Calculated properties

## wurtzite GaN (P63mc), Mg on Ga's site next to a vacancy of N, charge +1, spin 1/2, about Cs symmetry, nucleus: Ga with 4 N at 1.93 to 2.00 Å, 6.25 Å from the atom with the most spin
PBEsol on HSE06 geometries results
remark: this charge is never the stable one
quadrupole coupling eQVzz/h of ⁶⁹Ga: 14.6 MHz
net spin on the atom (in its Voronoi cell): 0.004 electrons